Calculated properties

Calculations on the decomposition of surface-bound IrO(CH₂CHCH₂) to surface-bound Ir(CH₂CHCH₂) and oxygen adatom on Ir(100) with harmonic transition-state theory on rev-vdW-DF2 (remark: this method missed its lab check on barriers) yield a log10(k1/s⁻¹), forward step, T = 200 °C of 5.1, a log10(k1/s⁻¹), forward step, T = 300 °C of 6.5, a log10(k1/s⁻¹), forward step, T = 400 °C of 7.5 and a log10 of the reverse reaction rate per site in s⁻¹ at unit coverages and 300 °C of 5.9. Calculations on the fragmentation of Rh(100)-bound SiHOC(CF₃)(CHC(CF₃)(O)) into SiH and hexafluoroacetylacetonate (hfac) adsorbates (hfac: hexafluoroacetylacetonate) with harmonic transition-state theory on RPBE//rev-vdW-DF2 yield a log10(k1/s⁻¹), forward step, T = 200 °C of 10.4, a log10(k1/s⁻¹), forward step, T = 300 °C of 10.8, a log10(k1/s⁻¹), forward step, T = 400 °C of 11.1 and a log10 of the reverse reaction rate per site in s⁻¹ at unit coverages and 300 °C of 5.3. Calculations on the reaction Mo(CH2CHCH2)Cp(CO)2* → Mo(CH2CHCH2)Cp(CO)* + CO* on Mo(321) precovered with 1.8 CH2CHCH2 per nm² (simulation cell of 1.67 nm² in the surface plane) with harmonic transition-state theory on RPBE//rev-vdW-DF2 (remark: the layer rearranges into a higher form than its reference, and a lower one may exist; an adsorbate's ring lies on the surface, and has nearly left its metal; the search may have missed a lower arrangement of the layer; may be too fast, as any rise to the separated fragments isn't counted) yield a log10(k1/s⁻¹), forward step, T = 200 °C of 9.7, a log10(k1/s⁻¹), forward step, T = 300 °C of 10.3 and a log10(k1/s⁻¹), forward step, T = 400 °C of 10.7. With harmonic transition-state theory on rev-vdW-DF2, we obtain for the step NH₃* → NH₂* + H* on DMBD-precovered Ru(101̄5) (1.2 DMBD/nm²) (1.69 nm² cell, dmbd: 2,3-dimethylbutadiene) (remark: this method missed its lab check on clean surfaces' barriers) a log10(k1/s⁻¹), forward step, T = 200 °C of 5.8, a log10(k1/s⁻¹), forward step, T = 300 °C of 6.9, a log10(k1/s⁻¹), forward step, T = 400 °C of 7.6 and a log10 of the reverse reaction rate per site in s⁻¹ at unit coverages and 300 °C of 0.2.